First-principles data

PET-MAD-S 1.6 (machine-learned potential) gives RhAl2Cu2 (space group P4/m) (-1% biaxial strain in the (001) plane) (remark: doubtful: it relaxed to a cell whose proportions differ from the given one's by over 8%) a ΔE vs. the undeformed cell of 0.870 meV per atom and a direction-averaged in-plane stress σ_ip (positive for tension) of -1.040 GPa. PET-MAD-S 1.6 (machine-learned potential) gives Ca2TiRh3 (space group R-3m) (+2.4% biaxial strain in the (11-20) plane) a ΔE vs. the undeformed cell of 12.94 meV per atom and a direction-averaged in-plane stress σ_ip (positive for tension) of 4.622 GPa. r²SCAN predicts that Co1 Si2 V5 (space group P-4m2, No. 115) (under uniaxial strain of +3.6% in the [110] direction) (remark: doubtful) has a ΔE vs. the undeformed cell of 14.96 meV per atom. PBEsol gives Hf3ZrO8 (space group P-4m2) (-1% biaxial strain in the (110) plane) a ΔE vs. the undeformed cell of 3.435 meV per atom and a direction-averaged in-plane stress σ_ip (positive for tension) of -4.749 GPa. PET-MAD-S 1.6 (machine-learned potential) gives Au1 Pt2 Sr6 (space group P-31m, No. 162) (-2.4% (0001) biaxial strain) a ΔE vs. the undeformed cell of 6.721 meV per atom and a direction-averaged in-plane stress σ_ip (positive for tension) of -1.183 GPa. vdW-DF2 predicts that Pb3 Se5 Sn2 (space group I4/mmm, No. 139) (+0.5% (001) biaxial strain) has a ΔE vs. the undeformed cell of 0.486 meV per atom and a direction-averaged in-plane stress σ_ip (positive for tension) of 0.505 GPa. PET-MAD-S 1.6+D3(BJ) (machine-learned potential) predicts that rhombohedral antimony(III) telluride (space group R-3m, No. 166) (+1.12% [1-100]/[0001] shear strain) has a ΔE vs. the undeformed cell of 0.255 meV per atom and a τ_shear of 0.220 GPa. EAM (force field) predicts that Au4 Ti1 (space group I4/m, No. 87) (+1% (001) biaxial strain) has a ΔE vs. the undeformed cell of 0.655 meV per atom and a direction-averaged in-plane stress σ_ip (positive for tension) of 0.564 GPa. PET-OMAD-S (machine-learned potential) predicts that Ni1 V3 (space group Pm-3n, No. 223) (under uniaxial strain of -3% in the [111] direction) has a ΔE vs. the undeformed cell of 8.027 meV per atom and a uniaxial stress σ (positive in tension) of -6.905 GPa. PET-MAD-S 1.6 (machine-learned potential) predicts that cesium sodium scandium chloride double perovskite (+2% (001) biaxial strain) has a ΔE vs. the undeformed cell of 3.296 meV per atom and a direction-averaged in-plane stress σ_ip (positive for tension) of 0.854 GPa. MACE-MPA-0 (machine-learned potential) predicts that Mn1 Mo1 V1 W1 (space group P42/mmc, No. 131) (under uniaxial strain of -0.5% in the [001] direction) has a ΔE vs. the undeformed cell of 0.386 meV per atom and a uniaxial stress σ (positive in tension) of -1.726 GPa. SevenNet-l3i5 (machine-learned potential) predicts that Au1 Cu2 Ni3 Sn2 (space group Amm2, No. 38) (under uniaxial strain of +1% in the [001] direction) has a ΔE vs. the undeformed cell of 0.328 meV per atom and a uniaxial stress σ (positive in tension) of 0.724 GPa. CHGNet 0.3.0 (machine-learned potential) predicts that Cr2 Fe5 Pd3 (space group P2/m, No. 10) (+2.25% [001]/[010] shear strain) has a ΔE vs. the undeformed cell of 0.385 meV per atom and a τ_shear of 0.465 GPa. PET-OMat-S (machine-learned potential) predicts that nickel orthosilicate (Ni2SiO4) (space group Fd-3m, No. 227) (uniaxial ε_[111] = -1.5%, ε_⊥ = 0) has a ΔE vs. the undeformed cell of 2.306 meV per atom and a uniaxial stress σ (positive in tension) of -5.176 GPa. PET-OMat-S (machine-learned potential) predicts that TiNbCu4Al2 (space group P4/mmm) (+2% biaxial strain in the (001) plane, other dimensions held) has a ΔE vs. the undeformed cell of 9.546 meV per atom and a direction-averaged in-plane stress σ_ip (positive for tension) of 5.247 GPa. r²SCAN predicts that Mg2PN3 (space group Cmc21) (-2.4% uniaxial strain along [010]) has a ΔE vs. the undeformed cell of 4.419 meV per atom and a uniaxial stress σ (positive in tension) of -5.308 GPa.